{"formula": "(10-10)-oriented delta-Pd2Al3 surface", "case": "film 10.9 angstroms in thickness", "xc": "GGA-PBEsol", "surface formation energy [J m⁻²]": 2.00}
{"formula": "LuPb2 intermetallic", "sg": "I4/mmm, tetragonal", "case": "(001) facet, film 11.0 angstroms in thickness", "xc": "HSE", "remark": "doubtful: it includes the strain energy of another functional's geometry", "surface formation energy [J m⁻²]": 0.42}
{"formula": "Cs2RbI3 (cesium rubidium iodide)", "sg": "Immm, orthorhombic", "case": "(100) facet, film 8.0 angstroms in thickness", "xc": "r²SCAN", "surface formation energy [J m⁻²]": 0.17}
{"formula": "(010)-oriented WSb2S surface", "sg": "C2/m, monoclinic", "case": "film 4.8 angstroms in thickness", "xc": "GGA-PBEsol", "surface formation energy [J m⁻²]": 0.97}
{"formula": "MgHf2C", "sg": "R3m", "case": "(11-20) surface, 6.5 Å film", "xc": "PET-MAD-S 1.6 (machine-learned potential)", "surface formation energy [J m⁻²]": 2.13}
{"formula": "TaPt2 intermetallic", "sg": "I4/mmm, tetragonal", "case": "(001) facet, film 4.2 angstroms in thickness", "xc": "LDA", "surface formation energy [J m⁻²]": 2.88}
{"formula": "In3Se4 (indium selenide)", "sg": "C2/m, monoclinic", "case": "(110) facet, film 11.4 angstroms in thickness", "xc": "HSE", "remark": "doubtful: it includes the strain energy of another functional's geometry", "surface formation energy [J m⁻²]": 0.17}
{"formula": "MgPtNiAl intermetallic", "sg": "F-43m, cubic", "case": "(110) facet, film 4.3 angstroms in thickness", "xc": "EAM (force field)", "surface formation energy [J m⁻²]": 0.73}
{"formula": "(100)-oriented Sb4SeTe5 surface", "sg": "Imm2, orthorhombic", "case": "film 8.7 angstroms in thickness", "xc": "r²SCAN", "surface formation energy [J m⁻²]": 0.06}
{"formula": "(100)-oriented AgZnAsO4 surface", "sg": "I-4, tetragonal", "case": "film 12.4 angstroms in thickness", "xc": "MACE-MPA-0+D3(BJ) (machine-learned potential)", "surface formation energy [J m⁻²]": 0.75}
{"formula": "HfTiN2 (hafnium titanium nitride)", "sg": "R-3m, rhombohedral", "case": "(11-20) facet, film 9.3 angstroms in thickness", "xc": "HSE", "remark": "doubtful: it includes the strain energy of another functional's geometry", "surface formation energy [J m⁻²]": 2.78}
{"formula": "Ni2PtF8 (nickel platinum fluoride)", "sg": "C2/m, monoclinic", "case": "(001) facet, film 8.3 angstroms in thickness", "xc": "r²SCAN", "remark": "not the ground state", "surface formation energy [J m⁻²]": 0.23}
{"formula": "(11-20)-oriented CdZn3Se2Te2 surface", "sg": "R3m, rhombohedral", "case": "film 6.3 angstroms in thickness", "xc": "r²SCAN", "surface formation energy [J m⁻²]": 0.35}
{"formula": "Ba2SrMg intermetallic", "sg": "P4/mmm, tetragonal", "case": "(110) facet, film 12.2 angstroms in thickness", "xc": "r2SCAN+SOC", "surface formation energy [J m⁻²]": 0.38}
{"formula": "Sr2PtSn6 intermetallic", "sg": "P-3m1, trigonal", "case": "(0001) facet, film 6.0 angstroms in thickness", "xc": "HSE", "remark": "doubtful: it includes the strain energy of another functional's geometry", "surface formation energy [J m⁻²]": 0.60}
{"formula": "(0001)-oriented Ta surface", "sg": "P63/mmc, hexagonal", "case": "film 5.0 angstroms in thickness", "xc": "spline MEAM (force field)", "surface formation energy [J m⁻²]": 3.94, "experiment": "Ta (Im-3m): mean surface energy = 2.5 J/m² (at the melting point)"}
{"formula": "Tl2ZrBr6 (thallium zirconium bromide)", "sg": "C2/m, monoclinic", "case": "(110) facet, film 11.9 angstroms in thickness", "xc": "PET-OMat-S (machine-learned potential)", "remark": "doubtful: the cells may differ in a second way, such as a distortion that only some of them made, so their differences needn't come from the stated change", "surface formation energy [J m⁻²]": 0.00}
{"formula": "(001)-oriented beta-NaBH4 surface", "sg": "P42/nmc, tetragonal", "case": "film 11.6 angstroms in thickness", "xc": "vdW-DF-C09", "remark": "doubtful: it includes the strain energy of another functional's geometry", "surface formation energy [J m⁻²]": 0.34}
{"formula": "(100)-oriented MgAg2GeS4 surface", "sg": "I-4, tetragonal", "case": "film 11.3 angstroms in thickness", "xc": "vdW-DF3-opt2", "remark": "doubtful: it includes the strain energy of another functional's geometry", "surface formation energy [J m⁻²]": 0.69}
{"formula": "TiNbMo2N4 (titanium niobium molybdenum nitride)", "sg": "P-6m2, hexagonal", "case": "(11-20) facet, film 4.3 angstroms in thickness", "xc": "r²SCAN", "surface formation energy [J m⁻²]": 2.75}
{"formula": "CaFe2Si2 (calcium iron silicide)", "sg": "I4/mmm, tetragonal", "case": "(101) facet, film 3.6 angstroms in thickness", "xc": "LDA", "remark": "doubtful: it includes the strain energy of another functional's geometry", "surface formation energy [J m⁻²]": 2.12}
{"formula": "CaNiSi3 (calcium nickel silicide)", "sg": "I4mm, tetragonal", "case": "(100) facet, film 8.1 angstroms in thickness", "xc": "PET-OMat-S (machine-learned potential)", "surface formation energy [J m⁻²]": 0.93}
{"formula": "(010)-oriented Ga5PAs3Sb surface", "sg": "Cm, monoclinic", "case": "film 6.0 angstroms in thickness", "xc": "HISS+SOC", "remark": "doubtful: it includes the strain energy of another functional's geometry", "surface formation energy [J m⁻²]": 0.77}
{"formula": "KCuTe (potassium copper telluride)", "sg": "P63/mmc, hexagonal", "case": "(11-20) facet, film 11.0 angstroms in thickness", "xc": "r2SCAN+SOC", "surface formation energy [J m⁻²]": 0.38}
{"formula": "AgSO4", "sg": "I-4", "case": "(100) surface, 11.7 Å film", "xc": "HSE", "remark": "doubtful: it includes the strain energy of another functional's geometry", "surface formation energy [J m⁻²]": 0.13}
{"formula": "Zr3RuFe2 intermetallic", "sg": "P4/mmm, tetragonal", "case": "(101) facet, film 9.0 angstroms in thickness", "xc": "PET-OMat-S (machine-learned potential)", "surface formation energy [J m⁻²]": 2.24}
{"formula": "Pt4Cu intermetallic", "sg": "I4/m, tetragonal", "case": "(110) facet, film 12.9 angstroms in thickness", "xc": "CHGNet 0.3.0 (machine-learned potential)", "surface formation energy [J m⁻²]": 1.44}
{"formula": "(001)-oriented FeGeO3 clinopyroxene surface", "case": "film 10.0 angstroms in thickness", "xc": "r2SCAN+rVV10", "remark": "doubtful: it includes the strain energy of another functional's geometry", "surface formation energy [J m⁻²]": 1.36}
{"formula": "MnMoP2 (manganese molybdenum phosphide)", "sg": "P63/mmc, hexagonal", "case": "(11-20) facet, film 6.4 angstroms in thickness", "xc": "MACE-MPA-0 (machine-learned potential)", "surface formation energy [J m⁻²]": 1.86}
{"formula": "Ta4FeCo intermetallic", "sg": "I422, tetragonal", "case": "(100) facet, film 12.1 angstroms in thickness", "xc": "GGA-PBEsol", "surface formation energy [J m⁻²]": 3.20}
{"formula": "RhPt", "sg": "I41/amd", "case": "(110) surface, 5.4 Å film", "xc": "r2SCAN+SOC", "surface formation energy [J m⁻²]": 2.45}
{"formula": "Ba4IrCuZn2 intermetallic", "sg": "P-6m2, hexagonal", "case": "(11-20) facet, film 4.4 angstroms in thickness", "xc": "PET-OMat-S (machine-learned potential)", "surface formation energy [J m⁻²]": 0.37}